Computed values

MgCaSi2Ge in Pm
functional: r²SCAN+D3(BJ)
enthalpy of mixing ΔH_mix from the Pmn21 end members CaMgSi3 and CaMgGe3: 11.78 meV/atom